Calculated properties

compound & space group & system & theory & remark & substitution energy E$_{sub}$ [eV] \\
\hline
ZrAg$_{5}$ & P4/mmm & point defect Cd$_\text{Ag}$ (site 3 of 3), on 1 of 20 sublattice sites & PBEsol & - & -0.18 \\
In4Al3Sb7 & Cm & Sn substituting for Sb (site 5 of 7), 1 in 21 & HSE06 & doubtful: it includes the strain energy of another functional's geometry & 1.14 \\
zinc-blende aluminium antimonide & - & point defect Pb$_\text{Al}$, on 1 of 27 sublattice sites & r²SCAN & - & 1.38 \\
calcite-type ferric borate & - & point defect Mn$_\text{Fe}$, on 1 of 8 sublattice sites & AM05 & doubtful: it includes the strain energy of another functional's geometry & -1.09 \\
Mg$_{3}$Cd$_{2}$Zn$_{3}$S$_{8}$ & Pm & point defect Sb$_\text{Mg}$ (site 3 of 3), on 1 of 6 sublattice sites & PBEsol & doubtful & 4.29 \\
YAu4Zn3 & R-3m & Sc substituting for Y, 1 in 4 & MACE-MPA-0 (machine-learned potential) & - & 0.41 \\
niobium(IV) carbide & P6$_{3}$/mmc & vanadium substituting for niobium (site 1 of 2), on 1 of 24 sublattice sites & r²SCAN & - & 0.75 \\
α-elemental tin & - & point defect Nb$_\text{Sn}$, on 1 of 32 sublattice sites & MACE-MPA-0 (machine-learned potential) & - & 2.41 \\
BaCa3Al8 & Cm & Sn substituting for Al (site 2 of 4), 1 in 24 & r2SCAN+SOC & doubtful: it includes the strain energy of another functional's geometry & -0.22 \\
CaAu$_{6}$Ge$_{2}$ & P4/mmm & point defect Zn$_\text{Au}$ (12-fold site), on 1 of 24 sublattice sites & PET-OMat-S (machine-learned potential) & - & -0.32 \\
Ni2B & I4/mcm & Ta substituting for Ni, 1 in 16 & PBEsol & - & 0.26 \\
Li$_{2}$TlBiCl$_{6}$ & R-3 & point defect Na$_\text{Li}$, on 1 of 6 sublattice sites & HSE06 & - & 0.01 \\
TiHf$_{4}$NbC$_{6}$ & P3m1 & point defect W$_\text{Hf}$ (site 1 of 4), on 1 of 16 sublattice sites & MACE-MPA-0 (machine-learned potential) & - & 1.84 \\
PtPd$_{6}$Ag & Fm-3m & point defect Cd$_\text{Pd}$, on 1 of 24 sublattice sites & r²SCAN & - & -1.09 \\
MgZr5In6 & P-1 & Ti substituting for Zr (next to 8 In, 1 Mg and 3 Zr), 1 in 10 & PBEsol & - & 0.42 \\
CsK2ScP2O8 & P-3m1 & Sr substituting for K, 1 in 4 & r2SCAN+D3(BJ)-ATM & - & 0.85 \\